DFT results

Compound & Symmetry & System & Functional & Remark & Result \\
\hline
ordered Mg$_{0.75}$Hg$_{0.25}$S & No. 31 & $\mathrm{Bi_{Mg}}$ defect (site 2 of 2), substitution level 1/12 & HISS & - & calculated HOMO-LUMO gap 1.355 eV; net spin magnetic moment per cell 1 Bohr magnetons; highest spin magnetic moment among all atomic sites 0.344 Bohr magnetons \\
Hf$_3$Pt$_2$Se$_{10}$ & No. 12 & $\mathrm{I_{Se}}$ defect (site 5 of 5), x_I = 5% & HSE06+D3(BJ) & - & calculated HOMO-LUMO gap 0.000 eV \\
Mg$_3$MnN$_3$ & No. 143 & $\mathrm{V_{Mn}}^{0}$ defect, simulation box of 42 atoms & N12-SX & - & calculated HOMO-LUMO gap 1.273 eV; net spin magnetic moment per cell 1 Bohr magnetons; highest spin magnetic moment among all atomic sites 1.716 Bohr magnetons \\
delafossite ScCuO2 & R-3m & Te substituting for Sc, 1 in 7 & revPBE0 & - & calculated HOMO-LUMO gap 2.048 eV; net spin magnetic moment per cell 1 Bohr magnetons; highest spin magnetic moment among all atomic sites 0.494 Bohr magnetons \\
Ag$_2$GeTe$_3$ & No. 9 & $\mathrm{Si_{Ge}}$ defect, substitution level 1/6 & PBEsol & - & calculated HOMO-LUMO gap 0.079 eV \\
Bi$_2$MgSn & No. 122 & $\mathrm{Pb_{Sn}}$ defect, x_Pb = 25% & HSE06 & doubtful: the k-points may have missed a band edge, or a crossing of bands & calculated HOMO-LUMO gap 0.156 eV \\
AgCuHgSnS4 & I-4 & Bi substituting for Sn, 1 in 4 & PBEsol & - & calculated HOMO-LUMO gap 0.000 eV; calculated widest band gap in the vicinity of the Fermi level 0.204 eV \\
Sb$_2$SnTe$_4$ & No. 166 & $\mathrm{Se_{Sn}}$ defect, substitution level 1/4 & HSE06 & - & calculated HOMO-LUMO gap 0.000 eV \\
Li4Ti5O12 & C2/c & Ga substituting for Ti (site 1 of 3), 1 in 10 & HSE06 & - & calculated HOMO-LUMO gap 2.393 eV; net spin magnetic moment per cell 1 Bohr magnetons; highest spin magnetic moment among all atomic sites 0.814 Bohr magnetons \\
pyrite-type N$_2$Pd & - & $\mathrm{Cd_{Pd}}$ defect, x_Cd = 12.5% & r2SCAN & - & calculated HOMO-LUMO gap 0.000 eV \\
Pb8S4SeTe3 & P-1 & neutral Pb-on-S antisite (site 1 of 2), 32-atom cell & HSE06 & - & calculated HOMO-LUMO gap 0.000 eV \\
CuFSSr & No. 129 & $\mathrm{As_{S}}$ defect, substitution level 1/8 & DSH & - & calculated HOMO-LUMO gap 0.000 eV; highest spin magnetic moment among all atomic sites 0.243 Bohr magnetons \\
AlVO4 & C2/m & Ge substituting for V, 1 in 6 & HSE06 & - & calculated HOMO-LUMO gap 2.364 eV; net spin magnetic moment per cell 1 Bohr magnetons; highest spin magnetic moment among all atomic sites 0.711 Bohr magnetons \\
GaGe$_3$Si$_{32}$ & No. 42 & - & PBEsol & - & calculated HOMO-LUMO gap 0.000 eV \\
ordered In$_{0.25}$Al$_{0.75}$P$_{0.75}$Sb$_{0.25}$ & No. 160 & $\mathrm{Mg_{Al}}$ defect (next to 4 P), substitution level 1/12 & DD-RSH-CAM & - & calculated HOMO-LUMO gap 0.000 eV \\
Hf3Sn2S5Se5 & P3m1 & In substituting for Sn (site 2 of 2), 1 in 6 & r²SCAN0 & - & calculated HOMO-LUMO gap 0.000 eV \\
ordered Sn$_{0.0625}$Ge$_{0.9375}$ & No. 160 & - & GFN1-xTB (tight binding) & - & calculated HOMO-LUMO gap 0.000 eV \\
ordered Ge$_{0.1875}$Si$_{0.8125}$ & No. 1 & $\mathrm{V_{Si}}^{0}$ defect (site 3 of 7), simulation box of 32 atoms & r2SCAN & - & calculated HOMO-LUMO gap 0.000 eV \\
BaO$_2$Zn & No. 62 & $\mathrm{N_{O}}$ defect (3-fold site), substitution level 1/16 & DSH & - & calculated HOMO-LUMO gap 3.462 eV; net spin magnetic moment per cell 1 Bohr magnetons; highest spin magnetic moment among all atomic sites 0.687 Bohr magnetons \\
Sn6Ge7Si3 & Pm & neutral Ge-on-Sn antisite (site 3 of 6), 32-atom cell & LDA & - & calculated HOMO-LUMO gap 0.000 eV \\
AcBiCd$_2$O$_6$ & No. 146 & $\mathrm{N_{O}}$ defect (site 1 of 2), substitution level 1/18 & DD-RSH-CAM & - & calculated HOMO-LUMO gap 2.657 eV; net spin magnetic moment per cell 1 Bohr magnetons; highest spin magnetic moment among all atomic sites 0.853 Bohr magnetons \\
In6PAs2Sb3 & P3m1 & N substituting for P, 1 in 4 & HSE06 & - & calculated HOMO-LUMO gap 0.084 eV \\
melilite-type CoGe$_2$O$_7$Sr$_2$ & - & $\mathrm{Co_{Sr}}^{0}$ defect, simulation box of 48 atoms & PBEsol & - & calculated HOMO-LUMO gap 0.000 eV \\
ordered Mg$_{0.75}$Cd$_{0.125}$Zn$_{0.125}$O & No. 65 & $\mathrm{Cu_{Mg}}$ defect (site 2 of 2), substitution level 1/12 & HSE06 & - & calculated HOMO-LUMO gap 3.010 eV; net spin magnetic moment per cell 1 Bohr magnetons; highest spin magnetic moment among all atomic sites 0.741 Bohr magnetons \\
Ga5AlN6 & C222 & neutral N interstitial, 24-atom cell & DD-r²SCANH & - & calculated HOMO-LUMO gap 2.665 eV; net spin magnetic moment per cell 1 Bohr magnetons; highest spin magnetic moment among all atomic sites 0.415 Bohr magnetons \\
Ge$_2$Si$_7$Sn$_3$ & No. 156 & $\mathrm{Al_{Si}}$ defect (site 7 of 7), substitution level 1/21 & PBEsol & - & calculated HOMO-LUMO gap 0.000 eV \\
N$_8$Sc$_7$Y & No. 225 & $\mathrm{V_{Sc}}^{0}$ defect (site 2 of 2), simulation box of 32 atoms & WC & - & calculated HOMO-LUMO gap 0.000 eV \\
Hf$_3$S$_5$Se$_6$TeTi$_3$ & No. 157 & mid pair & r2SCAN & - & calculated HOMO-LUMO gap 0.073 eV \\
Br$_6$K$_2$SnSr & No. 146 & $\mathrm{Te_{Br}}$ defect (site 2 of 2), x_Te = 16.7% & PBEsol & - & calculated HOMO-LUMO gap 0.000 eV \\
GdO$_4$V & No. 141 & $\mathrm{Pt_{V}}$ defect, substitution level 1/6 & r2SCAN & - & calculated HOMO-LUMO gap 0.853 eV \\
Ga5P4Sb & Cm & neutral Sb-on-P antisite (site 4 of 4), 30-atom cell & LDA & - & calculated HOMO-LUMO gap 0.000 eV \\
hexagonal GaO$_3$Y & No. 185 & $\mathrm{Fe_{Ga}}$ defect, substitution level 1/6 & evGW0@r²SCAN & - & calculated HOMO-LUMO gap 4.124 eV \\